HSE06 on r²SCAN geometries run on amorphous Ga-Zn oxide (Ga:Zn = 2:1), Ga atom (neighbours O at 1.86, 1.89, 1.95, 1.95 and 1.99 Å; nearest metal Ga at 2.81 Å; 4.81 Å from the defect) at an O vacancy (charge +1; the missing O was bonded to 2 Ga and 1 Zn; nearest metals Zn at 1.9 Å, Ga at 2.1 Å, Ga at 2.3 Å, Ga at 3.5 Å and Zn at 3.8 Å) (remark: a learned potential made the glass; this form is never the stable one in HSE06) finished: net s spin on the atom (in its PAW sphere) = 0.002 electrons, net p spin on the atom (in its PAW sphere) = 0.002 electrons, net d spin on the atom (in its PAW sphere) = 0.001 electrons
HSE06 on r²SCAN geometries run on melt-quenched amorphous InGaZnO₄ (quench rate 270 K/ps), Zn atom (neighbours O at 1.91, 1.95, 2.03 and 2.05 Å; H at 1.79 Å; nearest metal Ga at 3.05 Å; 1.79 Å from the defect) at interstitial H (charge 0; as H on metal; nearest metals Zn at 1.8 Å, Zn at 2.0 Å, In at 2.3 Å, Ga at 2.7 Å and Ga at 3.1 Å) (remark: a learned potential made the glass; this form is never the stable one in HSE06) finished: net s spin on the atom (in its PAW sphere) = -0.016 electrons, net p spin on the atom (in its PAW sphere) = -0.006 electrons, net d spin on the atom (in its PAW sphere) = 0.064 electrons
r²SCAN run on amorphous In-Zn oxide (In:Zn = 1:2), In atom (neighbours O at 2.04, 2.11, 2.16 and 2.29 Å; nearest metal Zn at 2.83 Å; 2.13 Å from the defect) with the most spin in its sphere at an O vacancy (charge +1; the missing O was bonded to 4 In; nearest metals In at 1.9 Å, In at 2.1 Å, In at 2.5 Å, Zn at 2.9 Å and In at 2.9 Å) (remark: a learned potential made the glass; it may ionize in a larger cell; this form is never the stable one in HSE06) finished: net s spin on the atom (in its PAW sphere) = 0.061 electrons, net p spin on the atom (in its PAW sphere) = 0.050 electrons, net d spin on the atom (in its PAW sphere) = 0.008 electrons
r²SCAN run on amorphous In-Ga mixed oxide with a molar In-to-Ga ratio of 3:1, O atom (neighbours In at 2.01 Å (which has 4 O), In at 2.13 Å (6 O), In at 2.23 Å (6 O); 2.6 Å from the defect) at an O vacancy (charge +1; the missing O was bonded to 4 In; nearest metals In at 2.2 Å, In at 2.3 Å, In at 2.3 Å, In at 2.4 Å and In at 3.6 Å) (remark: a learned potential made the glass; it may ionize in a larger cell; this form is never the stable one in HSE06) finished: net s spin on the atom (in its PAW sphere) = 0.005 electrons, net p spin on the atom (in its PAW sphere) = 0.035 electrons
HSE06 on r²SCAN geometries run on amorphous In-Ga-Zn oxide (In:Ga:Zn = 1:3:2), H atom (neighbours Ga at 1.58 Å (which has 4 O), Zn at 2.09 Å (4 O); nearest O at 2.66 and 2.70 Å) at an O vacancy holding one H (charge 0; as H on metal; the missing O was bonded to 1 Ga and 3 Zn; nearest metals Zn at 1.4 Å, Ga at 1.8 Å, Ga at 3.2 Å, Zn at 3.4 Å and Ga at 3.6 Å) (remark: a learned potential made the glass; this form is never the stable one in HSE06) finished: net s spin on the atom (in its PAW sphere) = 0.000 electrons
HSE06 on r²SCAN geometries run on amorphous phase of In-Ga-Zn-O with 2:1:3 cation stoichiometry, In atom (neighbours O at 2.07, 2.08, 2.15, 2.18 and 2.25 Å; nearest metal Zn at 2.97 Å; 4.83 Å from the defect) at an O vacancy (charge +1; the missing O was bonded to 1 In and 2 Zn; nearest metals Zn at 1.6 Å, In at 2.0 Å, Zn at 2.5 Å, Zn at 3.3 Å and Zn at 3.4 Å) (remark: a learned potential made the glass; the structure isn't a minimum in HSE06; it may ionize in a larger cell; this form is never the stable one in HSE06) finished: net s spin on the atom (in its PAW sphere) = 0.003 electrons, net p spin on the atom (in its PAW sphere) = 0.001 electrons, net d spin on the atom (in its PAW sphere) = 0.000 electrons
LAK on r²SCAN geometries run on amorphous phase of In-Ga-Zn-O with 3:1:1 cation stoichiometry, In atom (neighbours O at 2.06, 2.11, 2.14, 2.16 and 2.20 Å; nearest metal In at 3.20 Å; 4.74 Å from the defect) at an O vacancy (charge +1; the missing O was bonded to 3 In and 1 Ga; nearest metals In at 1.9 Å, Ga at 2.0 Å, In at 2.7 Å, In at 2.7 Å and In at 3.6 Å) (remark: a learned potential made the glass; this form is never the stable one in HSE06) finished: net s spin on the atom (in its PAW sphere) = 0.003 electrons, net p spin on the atom (in its PAW sphere) = 0.001 electrons, net d spin on the atom (in its PAW sphere) = 0.001 electrons
LAK on r²SCAN geometries run on amorphous In-Ga oxide (In:Ga = 1:5), O atom (neighbours Ga at 1.89 Å (which has 5 O), Ga at 2.04 Å (6 O), Ga at 2.08 Å (5 O), In at 2.09 Å (5 O); 2.72 Å from the defect) at an O vacancy (charge +1; the missing O was bonded to 2 In and 2 Ga; nearest metals Ga at 2.1 Å, In at 2.2 Å, In at 2.2 Å, Ga at 2.6 Å and Ga at 3.1 Å) (remark: a learned potential made the glass; this form is never the stable one in HSE06) finished: net s spin on the atom (in its PAW sphere) = 0.006 electrons, net p spin on the atom (in its PAW sphere) = 0.054 electrons
r²SCAN run on amorphous In-Zn oxide (In:Zn = 2:1), In atom (neighbours O at 2.09, 2.10, 2.12, 2.16 and 2.24 Å; nearest metal In at 3.06 Å; 2.15 Å from the defect) at an O vacancy (charge +1; the missing O was bonded to 3 In and 1 Zn; nearest metals In at 1.8 Å, In at 2.2 Å, Zn at 2.2 Å, In at 2.8 Å and In at 3.6 Å) (remark: a learned potential made the glass; it may ionize in a larger cell; this form is never the stable one in HSE06) finished: net s spin on the atom (in its PAW sphere) = 0.011 electrons, net p spin on the atom (in its PAW sphere) = 0.013 electrons, net d spin on the atom (in its PAW sphere) = 0.008 electrons
LAK on r²SCAN geometries run on amorphous In-Zn mixed oxide with a molar In-to-Zn ratio of 1:5, H atom (neighbours Zn at 1.64 Å (which has 4 O), Zn at 1.78 Å (3 O); nearest O at 2.18 and 2.37 Å) with the most spin in its sphere at interstitial H (charge 0; as H on metal; nearest metals Zn at 1.6 Å, Zn at 1.8 Å, In at 2.7 Å, Zn at 2.9 Å and Zn at 2.9 Å) (remark: a learned potential made the glass; the structure isn't a minimum in HSE06; this form is never the stable one in HSE06) finished: net s spin on the atom (in its PAW sphere) = 0.164 electrons
LAK on r²SCAN geometries run on amorphous phase of In-Ga-Zn-O with 2:1:2 cation stoichiometry, Zn atom (neighbours O at 1.97, 1.99 and 1.99 Å; H at 1.86 Å; nearest metal Ga at 2.57 Å; 1.86 Å from the defect) at an O vacancy holding one H (charge 0; as H on metal; the missing O was bonded to 2 In and 2 Zn; nearest metals Zn at 1.9 Å, In at 2.1 Å, In at 2.3 Å, Zn at 2.4 Å and Ga at 2.7 Å) (remark: a learned potential made the glass; it may ionize in a larger cell; this form is never the stable one in HSE06) finished: net s spin on the atom (in its PAW sphere) = 0.006 electrons, net p spin on the atom (in its PAW sphere) = 0.026 electrons, net d spin on the atom (in its PAW sphere) = 0.025 electrons
r²SCAN run on amorphous phase of In-Ga-Zn-O with 2:1:1 cation stoichiometry, In atom (neighbours O at 2.08, 2.12, 2.12, 2.18 and 2.26 Å; nearest metal In at 3.17 Å; 6.64 Å from the defect) at an O vacancy holding one H (charge 0; as H on metal; the missing O was bonded to 3 In and 1 Ga; nearest metals In at 1.8 Å, In at 2.4 Å, Ga at 2.5 Å, In at 3.5 Å and In at 3.6 Å) (remark: a learned potential made the glass; this form is never the stable one in HSE06) finished: net s spin on the atom (in its PAW sphere) = 0.004 electrons, net p spin on the atom (in its PAW sphere) = 0.002 electrons, net d spin on the atom (in its PAW sphere) = 0.001 electrons
HSE06 on r²SCAN geometries run on amorphous phase of In-Ga-Zn-O with 3:2:1 cation stoichiometry, H atom (neighbours Zn at 1.68 Å (which has 4 O); nearest O at 2.27 and 2.62 Å) at interstitial H (charge 0; as H on metal; nearest metals Zn at 1.7 Å, Ga at 2.5 Å, In at 2.8 Å, Ga at 2.9 Å and In at 2.9 Å) (remark: a learned potential made the glass; this form is never the stable one in HSE06) finished: net s spin on the atom (in its PAW sphere) = 0.236 electrons
HSE06 on r²SCAN geometries run on amorphous In-Ga-Zn oxide (In:Ga:Zn = 1:3:6), Zn atom (neighbours O at 1.94, 1.97, 2.00 and 2.37 Å; nearest metal Ga at 2.84 Å; 2.07 Å from the defect) at an O vacancy (charge +1; the missing O was bonded to 1 Ga and 3 Zn; nearest metals Ga at 1.7 Å, Zn at 2.1 Å, Zn at 2.4 Å, Zn at 2.7 Å and Zn at 3.3 Å) (remark: a learned potential made the glass; this form is never the stable one in HSE06) finished: net s spin on the atom (in its PAW sphere) = 0.007 electrons, net p spin on the atom (in its PAW sphere) = 0.006 electrons, net d spin on the atom (in its PAW sphere) = 0.011 electrons
HSE06 on r²SCAN geometries run on amorphous Ga-Zn mixed oxide with a molar Ga-to-Zn ratio of 1:5, Zn atom (neighbours O at 1.93, 1.97 and 2.01 Å; nearest metal Zn at 2.93 Å; 1.97 Å from the defect) at an O vacancy (charge +1; the missing O was bonded to 2 Ga and 1 Zn; nearest metals Ga at 1.6 Å, Zn at 2.0 Å, Ga at 2.9 Å, Zn at 3.0 Å and Ga at 3.4 Å) (remark: a learned potential made the glass; this form is never the stable one in HSE06) finished: net s spin on the atom (in its PAW sphere) = 0.013 electrons, net p spin on the atom (in its PAW sphere) = 0.023 electrons, net d spin on the atom (in its PAW sphere) = 0.012 electrons
r²SCAN run on amorphous phase of In-Ga-Zn-O with 1:2:1 cation stoichiometry, In atom (neighbours O at 2.06, 2.15, 2.15 and 2.35 Å; H at 1.86 Å; nearest metal Ga at 2.92 Å; 1.86 Å from the defect) at an O vacancy holding one H (charge 0; as H on metal; the missing O was bonded to 2 In and 1 Ga; nearest metals Zn at 1.7 Å, Ga at 1.9 Å, In at 2.4 Å, In at 2.5 Å and In at 3.8 Å) (remark: a learned potential made the glass; it may ionize in a larger cell; this form is never the stable one in HSE06) finished: net s spin on the atom (in its PAW sphere) = 0.060 electrons, net p spin on the atom (in its PAW sphere) = 0.048 electrons, net d spin on the atom (in its PAW sphere) = 0.007 electrons
HSE06 on r²SCAN geometries run on amorphous In-Ga mixed oxide with a molar In-to-Ga ratio of 2:1, In atom (neighbours O at 2.09, 2.14, 2.18, 2.26 and 2.31 Å; nearest metal Ga at 3.18 Å; 2.24 Å from the defect) at an O vacancy (charge +1; the missing O was bonded to 2 In and 1 Ga; nearest metals Ga at 1.8 Å, In at 2.2 Å, In at 2.6 Å, In at 3.2 Å and In at 3.4 Å) (remark: a learned potential made the glass; it may ionize in a larger cell; this form is never the stable one in HSE06) finished: net s spin on the atom (in its PAW sphere) = 0.032 electrons, net p spin on the atom (in its PAW sphere) = 0.021 electrons, net d spin on the atom (in its PAW sphere) = 0.009 electrons
LAK on r²SCAN geometries run on amorphous Ga2O3, Ga atom (neighbours O at 1.82, 1.83 and 1.83 Å; nearest metal Ga at 2.61 Å; 4.83 Å from the defect) with the most spin in its sphere at an O vacancy holding one H (charge 0; as H on metal; the missing O was bonded to 3 Ga; nearest metals Ga at 1.7 Å, Ga at 1.8 Å, Ga at 2.4 Å, Ga at 3.0 Å and Ga at 3.2 Å) (remark: a learned potential made the glass; this form is never the stable one in HSE06) finished: net s spin on the atom (in its PAW sphere) = 0.061 electrons, net p spin on the atom (in its PAW sphere) = 0.094 electrons, net d spin on the atom (in its PAW sphere) = 0.013 electrons
HSE06 on r²SCAN geometries run on amorphous phase of In-Ga-Zn-O with 3:1:2 cation stoichiometry, Ga atom (neighbours O at 1.89, 1.92, 1.95, 2.00 and 2.11 Å; nearest metal Zn at 2.81 Å; 4.25 Å from the defect) at interstitial H (charge 0; as H on metal; nearest metals Zn at 1.7 Å, Zn at 1.9 Å, Zn at 2.7 Å, In at 3.0 Å and Zn at 3.1 Å) (remark: a learned potential made the glass; the structure isn't a minimum in HSE06; this form is never the stable one in HSE06) finished: net s spin on the atom (in its PAW sphere) = 0.001 electrons, net p spin on the atom (in its PAW sphere) = 0.003 electrons, net d spin on the atom (in its PAW sphere) = 0.002 electrons
HSE06 on r²SCAN geometries run on amorphous phase of In-Ga-Zn-O with 1:1:2 cation stoichiometry, Ga atom (neighbours O at 1.78, 1.80 and 1.81 Å; nearest metal In at 2.99 Å; 1.8 Å from the defect) at an O vacancy (charge +1; the missing O was bonded to 1 In and 2 Ga; nearest metals Ga at 1.8 Å, Ga at 1.8 Å, In at 2.3 Å, Zn at 3.1 Å and Ga at 3.4 Å) (remark: a learned potential made the glass; this form is never the stable one in HSE06) finished: net s spin on the atom (in its PAW sphere) = 0.024 electrons, net p spin on the atom (in its PAW sphere) = 0.056 electrons, net d spin on the atom (in its PAW sphere) = 0.017 electrons
HSE06 on r²SCAN geometries run on amorphous Ga-Zn mixed oxide with a molar Ga-to-Zn ratio of 1:1, Zn atom (neighbours O at 1.96, 1.97, 1.98 and 2.01 Å; nearest metal Zn at 2.75 Å; 4.77 Å from the defect) at an O vacancy (charge +1; the missing O was bonded to 2 Ga and 2 Zn; nearest metals Ga at 1.8 Å, Ga at 1.8 Å, Zn at 2.3 Å, Zn at 2.4 Å and Zn at 3.5 Å) (remark: a learned potential made the glass; this form is never the stable one in HSE06) finished: net s spin on the atom (in its PAW sphere) = 0.003 electrons, net p spin on the atom (in its PAW sphere) = 0.002 electrons, net d spin on the atom (in its PAW sphere) = 0.001 electrons
r²SCAN run on amorphous phase of In-Ga-Zn-O with 2:3:1 cation stoichiometry, O atom (neighbours Ga at 1.84 Å (which has 4 O), Ga at 1.85 Å (4 O), In at 2.16 Å (4 O); 2.43 Å from the defect) at an O vacancy (charge +1; the missing O was bonded to 2 In and 1 Ga; nearest metals In at 2.3 Å, In at 2.4 Å, Ga at 2.9 Å, In at 3.0 Å and Zn at 3.4 Å) (remark: a learned potential made the glass; it may ionize in a larger cell; this form is never the stable one in HSE06) finished: net s spin on the atom (in its PAW sphere) = 0.012 electrons, net p spin on the atom (in its PAW sphere) = 0.033 electrons
LAK on r²SCAN geometries run on amorphous Ga-Zn mixed oxide with a molar Ga-to-Zn ratio of 5:1, Zn atom (neighbours O at 1.88, 1.89 and 2.03 Å; nearest metal Ga at 3.02 Å; 3.93 Å from the defect) at an O vacancy (charge +1; the missing O was bonded to 3 Ga; nearest metals Ga at 1.6 Å, Ga at 1.7 Å, Ga at 2.6 Å, Ga at 3.3 Å and Ga at 3.4 Å) (remark: a learned potential made the glass; the structure isn't a minimum in HSE06; this form is never the stable one in HSE06) finished: net s spin on the atom (in its PAW sphere) = -0.001 electrons, net p spin on the atom (in its PAW sphere) = -0.001 electrons, net d spin on the atom (in its PAW sphere) = 0.004 electrons
r²SCAN run on amorphous In-Zn oxide (In:Zn = 1:3), O atom (neighbours Zn at 1.96 Å (which has 4 O), Zn at 1.97 Å (4 O), Zn at 2.02 Å (5 O), Zn at 2.07 Å (5 O); 2.79 Å from the defect) at interstitial H (charge 0; as H on metal; nearest metals Zn at 1.7 Å, Zn at 1.8 Å, Zn at 2.5 Å, Zn at 2.8 Å and Zn at 2.8 Å) (remark: a learned potential made the glass; the structure isn't a minimum in HSE06; this form is never the stable one in HSE06) finished: net s spin on the atom (in its PAW sphere) = 0.002 electrons, net p spin on the atom (in its PAW sphere) = 0.065 electrons